Calculated properties

Calculations on an O atom (bonded to 1 In and 2 Zn at 1.92 to 2.04 Å) in amorphous In-Ga-Zn oxide (In:Ga:Zn = 5:1:6) (defect-free, quenched sample 1) with HSE06 on r2SCAN geometries (remark: such values missed their lab check; a learned potential made the glass; the sign means little, as η is near 1) yield a ¹⁷O C_Q of -2.53 MHz.

Calculations on an O atom (bonded to 1 In and 3 Zn at 1.97 to 2.18 Å) in low-density amorphous InGaZnO4 (5.24 g/cm³) (defect-free, quenched sample 8) with HSE06 on r2SCAN geometries (remark: such values missed their lab check; a learned potential made the glass) yield a ¹⁷O C_Q of 1.41 MHz.

Calculations on an O atom (bonded to 4 Zn; 3.92 Å from the defect) at interstitial H (charge -1; as a hydroxyl; nearest metals Zn at 2.4 Å, Zn at 2.4 Å, Zn at 2.4 Å, Ga at 2.9 Å and Zn at 2.9 Å) in amorphous Ga-Zn oxide (Ga:Zn = 1:5) with r2SCAN (remark: such values missed their lab check; a learned potential made the glass; metals trap two of the electrons, and in HSE06 such forms are almost never as stable as charge +1) yield a ¹⁷O C_Q of -1.86 MHz and a quadrupolar asymmetry of 0.77.

Calculations on an O atom (bonded to 3 In and 1 Ga; 3.86 Å from the defect) (the higher in coupling of 2 such) at interstitial H (charge -1; as a hydroxyl; nearest metals Ga at 2.3 Å, In at 2.6 Å, Ga at 2.7 Å, In at 3.0 Å and Ga at 3.5 Å) in amorphous In-Ga mixed oxide with a molar In-to-Ga ratio of 2:1 with LAK on r2SCAN geometries (remark: such values missed their lab check; a learned potential made the glass; it may ionize in a larger cell; metals trap two of the electrons, and in HSE06 such forms are almost never as stable as charge +1; includes a lasting rearrangement of the glass) yield a ¹⁷O C_Q of 2.86 MHz.

Calculations on an O atom (bonded to 1 In and 3 Zn; 2.96 Å from the defect) at interstitial H (charge -1; as H on metal; nearest metals Zn at 1.7 Å, In at 1.8 Å, Zn at 2.7 Å, Zn at 2.8 Å and Zn at 2.8 Å) in amorphous In-Zn mixed oxide with a molar In-to-Zn ratio of 1:1 with LAK on r2SCAN geometries (remark: such values missed their lab check; a learned potential made the glass; usually not the lowest form at this charge) yield a ¹⁷O C_Q of 2.54 MHz.

Calculations on an O atom (bonded to 1 In and 3 Zn; 3.21 Å from the defect) at an O vacancy holding two H (charge 0; as two H on metals; the missing O was bonded to 2 In and 2 Zn; nearest metals Zn at 1.9 Å, Zn at 2.3 Å, In at 2.4 Å, In at 2.6 Å and Zn at 2.7 Å) in amorphous In-Zn mixed oxide with a molar In-to-Zn ratio of 1:3 with LAK on r2SCAN geometries (remark: such values missed their lab check; a learned potential made the glass; includes a lasting rearrangement of the glass) yield a ¹⁷O C_Q of -1.64 MHz.

With r2SCAN, we obtain for an O atom (bonded to 2 Ga and 1 Zn; 3.62 Å from the defect) (the lower in coupling of 2 such) at interstitial H (charge -1; as a hydroxyl; nearest metals Ga at 2.4 Å, Zn at 2.6 Å, In at 2.9 Å, Zn at 3.0 Å and Zn at 3.0 Å) in amorphous In-Ga-Zn-O (In:Ga:Zn = 1:3:2) (remark: such values missed their lab check; a learned potential made the glass; metals trap two of the electrons, and in HSE06 such forms are almost never as stable as charge +1; includes a lasting rearrangement of the glass) a ¹⁷O C_Q of 4.45 MHz and a quadrupolar asymmetry of 0.74.

Calculations on an O atom (bonded to 2 Ga and 1 Zn; 2.77 Å from the defect) at an O vacancy holding one H (charge -1; as H on metal; the missing O was bonded to 3 Ga; nearest metals Ga at 1.3 Å, Ga at 2.0 Å, Ga at 2.4 Å, Ga at 3.0 Å and Ga at 3.5 Å) in amorphous Ga-Zn mixed oxide with a molar Ga-to-Zn ratio of 5:1 with HSE06 on r2SCAN geometries (remark: such values missed their lab check; a learned potential made the glass; metals trap two of the electrons, and in HSE06 such forms are almost never as stable as charge +1) yield a ¹⁷O C_Q of -5.10 MHz.